We ran rev-vdW-DF2 on the reaction CH2NC* → CHNC* + H* on Rh(111) (remark: this method missed its lab check) and found that its transition-state energy relative to the adsorbed reactant is 0.70 eV.